Computed values

r2SCAN predicts that zirconium disilicide (ZrSi₂) (Cmcm) (C49 structure with c < a < b, shearing of (010) planes toward [001], other stresses fully relaxed) has a true shear stress (at 17.5% shear strain) of 15.2 GPa, a true shear stress (at 19.2% shear strain) of 14.7 GPa and a true shear stress (at 21% shear strain) of 13.4 GPa. r2SCAN gives Ni3Al (Pm-3m) (L12 structure, in shear on (111) along [-1-12], other stresses relaxed) a true shear stress (at 1.4% shear strain) of 0.98 GPa, a true shear stress (at 3.5% shear strain) of 2.65 GPa, a true shear stress (at 7% shear strain) of 6.00 GPa, a true shear stress (at 10.5% shear strain) of 9.39 GPa and a true shear stress (at 14% shear strain) of 12.9 GPa. RPBE gives zirconium (Zr) (P6₃/mmc) (under (0001)[21̄1̄0] shear, all other stress components relaxed) a true shear stress (at 17.5% shear strain) of 3.09 GPa, a true shear stress (at 19.2% shear strain) of 3.01 GPa and a true shear stress (at 21% shear strain) of 2.85 GPa. PBEsol predicts that silver (Ag) (Fm3̄m) (under (111)[11̄0] shear, all other stress components relaxed) has a true shear stress (at 17.5% shear strain) of 1.58 GPa. RPBE predicts that Pd2Al3 (P-3m1) (D513 structure, in shear on (11-20) along [0001], other stresses relaxed) (remark: the indices depend on the axes' setting, which may be turned 180° about c from the usual one) has a true shear stress (at 16.4% shear strain) of 7.38 GPa, a true shear stress (at 17.5% shear strain) of 7.29 GPa and a true shear stress (at 21% shear strain) of 1.78 GPa. PBEsol gives hafnium nitride (HfN) (Fm3̄m) (under (111)[112̄] shear, all other stress components relaxed) (remark: past the first instability in r2SCAN) a true shear stress (at 49% shear strain) of 43.5 GPa. r2SCAN predicts that zinc sulfide (ZnS) (P6₃mc) (B4 structure, fully relaxed (pure) shear in the (0001)[11̄00] system) has a true shear stress (at 21% shear strain) of 5.12 GPa, a true shear stress (at 24.5% shear strain) of 5.55 GPa, a true shear stress (at 28% shear strain) of 5.82 GPa, a true shear stress (at 30.2% shear strain) of 5.91 GPa, a true shear stress (at 31.5% shear strain) of 5.86 GPa and a true shear stress (at 33.2% shear strain) of 5.75 GPa. r2SCAN predicts that MgAl2O4 (Fd-3m) (spinel structure, in shear on (111) along [-1-12], other stresses relaxed) (remark: past the first instability in r2SCAN) has a true shear stress (at 24.5% shear strain) of 19.9 GPa, a true shear stress (at 28% shear strain) of 20.8 GPa, a true shear stress (at 31.5% shear strain) of 20.7 GPa and a true shear stress (at 35% shear strain) of 19.0 GPa. r2SCAN gives titanium aluminide (TiAl) (P4/mmm) (L1₀, (001)[110] shear, other stresses relaxed) (remark: run without spin, though a magnetic state lies lower at the highest stress) a true shear stress (at 1.4% shear strain) of 1.74 GPa, a true shear stress (at 3.5% shear strain) of 4.31 GPa, a true shear stress (at 7% shear strain) of 8.34 GPa, a true shear stress (at 10.5% shear strain) of 11.9 GPa, a true shear stress (at 14% shear strain) of 14.7 GPa and a true shear stress (at 17.5% shear strain) of 16.6 GPa. r2SCAN predicts that platinum dialuminide (PtAl₂) (Fm3̄m) (fluorite-type, (001)[110] shear at a fixed pressure of 4 GPa, other stresses relaxed, stresses and strains counted from the 4 GPa hydrostatic state) has a true shear stress (at 1.4% shear strain) of 0.72 GPa, a true shear stress (at 3.5% shear strain) of 1.70 GPa and a true shear stress (at 7% shear strain) of 3.47 GPa. r2SCAN gives Nb (Im-3m) (in shear on (110) along [001], other stresses relaxed) a true shear stress (at 1.4% shear strain) of 0.13 GPa and a true shear stress (at 2.4% shear strain) of 0.17 GPa. RPBE predicts that beryllium oxide (BeO) (P6₃mc) (B4 structure, fully relaxed (pure) shear in the (0001)[21̄1̄0] system) has a true shear stress (at 21% shear strain) of 22.1 GPa, a true shear stress (at 24.5% shear strain) of 23.9 GPa, a true shear stress (at 28% shear strain) of 24.9 GPa, a true shear stress (at 31.5% shear strain) of 25.3 GPa, a true shear stress (at 35% shear strain) of 25.1 GPa and a true shear stress (at 38.5% shear strain) of 24.2 GPa. PBEsol predicts that gallium nitride (GaN) (F4̄3m) (under (111)[11̄0] shear, all other stress components relaxed) has a true shear stress (at 42% shear strain) of 14.8 GPa. RPBE predicts that ZrAl3 (I4/mmm) (D023 structure, in shear on (010) along [100], other stresses relaxed) has a true shear stress (at 21% shear strain) of 14.7 GPa, a true shear stress (at 24.5% shear strain) of 15.4 GPa, a true shear stress (at 26% shear strain) of 15.4 GPa, a true shear stress (at 28% shear strain) of 15.3 GPa and a true shear stress (at 31.5% shear strain) of 14.1 GPa. PBEsol predicts that AlAs (F-43m) (in shear on (111) along [-1-12], other stresses relaxed) (remark: past the first instability in r2SCAN) has a true shear stress (at 31.5% shear strain) of 9.46 GPa. RPBE gives niobium phosphide (NbP) (I4₁md) (NbAs prototype, fully relaxed shear in the (001)[110] slip system) a true shear stress (at 21% shear strain) of 15.8 GPa and a true shear stress (at 24.5% shear strain) of 15.4 GPa. r2SCAN gives rhodium (Rh) (Fm3̄m) (under (001)[110] shear, all other stress components relaxed) (remark: past the first instability in r2SCAN) a true shear stress (at 14% shear strain) of 21.6 GPa, a true shear stress (at 17.5% shear strain) of 23.4 GPa, a true shear stress (at 18.6% shear strain) of 23.5 GPa, a true shear stress (at 21% shear strain) of 22.9 GPa and a true shear stress (at 24.5% shear strain) of 20.5 GPa. r2SCAN gives boron arsenide (BAs) (F4̄3m) (constant hydrostatic P = −2 GPa, (111)[112̄] shear, other σ_ij relaxed, stress and strain referenced to the state under P alone) a true shear stress (at 42% shear strain) of 20.8 GPa and a true shear stress (at 45.5% shear strain) of 20.7 GPa. PBEsol gives palladium monosilicide (PdSi) (Pnma) (MnP-type, b < a < c, (010)[100] shear, all other stress components relaxed) a true shear stress (at 19.1% shear strain) of 9.95 GPa, a true shear stress (at 21% shear strain) of 9.87 GPa and a true shear stress (at 24.5% shear strain) of 9.38 GPa. rev-vdW-DF2 predicts that boron nitride (BN) (P6₃/mmc) (layered hexagonal structure, (0001)[11̄00] shear, other stresses relaxed) has a true shear stress (at 9.2% shear strain) of 0.32 GPa, a true shear stress (at 9.6% shear strain) of 0.31 GPa and a true shear stress (at 10.5% shear strain) of 0.27 GPa. PBEsol gives titanium trialuminide (TiAl₃) (I4/mmm) (D022 structure, shear on the (001) plane in the [110] direction, remaining stresses relaxed to zero) a true shear stress (at 1.4% shear strain) of 1.38 GPa, a true shear stress (at 3.5% shear strain) of 3.43 GPa, a true shear stress (at 7% shear strain) of 6.75 GPa, a true shear stress (at 10.5% shear strain) of 9.69 GPa, a true shear stress (at 14% shear strain) of 12.1 GPa and a true shear stress (at 17.5% shear strain) of 14.1 GPa. r2SCAN predicts that vanadium nitride (VN) (Fm3̄m) (under (110)[11̄0] shear, all other stress components relaxed) (remark: in r2SCAN the structure is unstable, or nearly so, even before it's strained; run without spin, though a magnetic state lies lower at the highest stress) has a true shear stress (at 1.4% shear strain) of 3.31 GPa, a true shear stress (at 3.5% shear strain) of 8.30 GPa, a true shear stress (at 7% shear strain) of 15.9 GPa, a true shear stress (at 10.5% shear strain) of 22.1 GPa, a true shear stress (at 14% shear strain) of 26.3 GPa and a true shear stress (at 17.5% shear strain) of 28.9 GPa. RPBE predicts that an ordered alloy with Si substituting for 1 of 8 In atoms in indium phosphide (InP) (F4̄3m) (neutral In₇SiP₈ supercell, space group F4̄3m, (111)[112̄] shear, all other stress components relaxed) has a true shear stress (at 21% shear strain) of 2.76 GPa, a true shear stress (at 24.5% shear strain) of 3.03 GPa, a true shear stress (at 28% shear strain) of 3.24 GPa, a true shear stress (at 31.5% shear strain) of 3.37 GPa, a true shear stress (at 35% shear strain) of 3.39 GPa and a true shear stress (at 36.8% shear strain) of 3.37 GPa. PBEsol gives NiAl (Pm-3m) (in shear on (112) along [11-1], other stresses relaxed) (remark: past the first instability in r2SCAN) a true shear stress (at 35% shear strain) of 15.6 GPa. RPBE predicts that tantalum trialuminide (TaAl₃) (I4/mmm) (D022 lattice held at a constant hydrostatic tension of 2 GPa and sheared along [010] on (001), other stresses relaxed, stress and strain counted from the hydrostatically loaded state) has a true shear stress (at 1.4% shear strain) of 1.32 GPa, a true shear stress (at 3.5% shear strain) of 3.26 GPa, a true shear stress (at 7% shear strain) of 6.33 GPa, a true shear stress (at 10.5% shear strain) of 9.03 GPa, a true shear stress (at 14% shear strain) of 11.2 GPa and a true shear stress (at 17.5% shear strain) of 12.7 GPa. r2SCAN predicts that disilicon dinitride oxide (Si₂N₂O) (Cmc2₁) (sinoite structure, axes c < b < a, shear on (001) along [010], other stresses relaxed) has a true shear stress (at 1.4% shear strain) of 2.04 GPa, a true shear stress (at 3.5% shear strain) of 5.07 GPa, a true shear stress (at 7% shear strain) of 9.94 GPa, a true shear stress (at 10.5% shear strain) of 14.5 GPa, a true shear stress (at 14% shear strain) of 18.5 GPa and a true shear stress (at 17.5% shear strain) of 21.9 GPa. RPBE gives GaSb (F-43m) (in shear on (001) along [100], other stresses relaxed) a true shear stress (at 21% shear strain) of 5.95 GPa, a true shear stress (at 22.8% shear strain) of 6.15 GPa, a true shear stress (at 24.5% shear strain) of 6.21 GPa, a true shear stress (at 26.2% shear strain) of 6.14 GPa and a true shear stress (at 28% shear strain) of 5.90 GPa. RPBE predicts that titanium dioxide (TiO₂) (P4₂/mnm) (rutile structure, shear on the (110) plane in the [001] direction, remaining stresses relaxed to zero) has a true shear stress (at 1.4% shear strain) of 1.56 GPa. r2SCAN predicts that niobium trialuminide (NbAl₃) (I4/mmm) (D022 structure, shear on the (001) plane in the [110] direction, remaining stresses relaxed to zero) (remark: past the first instability in r2SCAN) has a true shear stress (at 21% shear strain) of 18.3 GPa, a true shear stress (at 24.5% shear strain) of 18.8 GPa and a true shear stress (at 28% shear strain) of 18.4 GPa. PBEsol predicts that AuSn (P6₃/mmc) (NiAs prototype, fully relaxed shear in the (0001)[21̄1̄0] slip system) (remark: past the first instability in r2SCAN) has a true shear stress (at 17.5% shear strain) of 4.30 GPa, a true shear stress (at 21% shear strain) of 4.75 GPa, a true shear stress (at 22.8% shear strain) of 4.87 GPa, a true shear stress (at 24.5% shear strain) of 4.84 GPa and a true shear stress (at 28% shear strain) of 2.07 GPa. RPBE gives BP (F-43m) (in shear on (111) along [1-10], other stresses relaxed) a true shear stress (at 1.4% shear strain) of 2.03 GPa, a true shear stress (at 3.5% shear strain) of 5.05 GPa, a true shear stress (at 7% shear strain) of 9.95 GPa, a true shear stress (at 10.5% shear strain) of 14.6 GPa, a true shear stress (at 14% shear strain) of 18.5 GPa and a true shear stress (at 17.5% shear strain) of 21.5 GPa. r2SCAN gives rhenium (Re) (P6₃/mmc) (under (101̄0)[1̄21̄0] shear, all other stress components relaxed) (remark: in r2SCAN the structure is unstable, or nearly so, even before it's strained) a true shear stress (at 1.4% shear strain) of 2.41 GPa, a true shear stress (at 3.5% shear strain) of 6.00 GPa, a true shear stress (at 7% shear strain) of 10.6 GPa, a true shear stress (at 10.5% shear strain) of 12.4 GPa, a true shear stress (at 12.2% shear strain) of 13.4 GPa and a true shear stress (at 14% shear strain) of 14.0 GPa.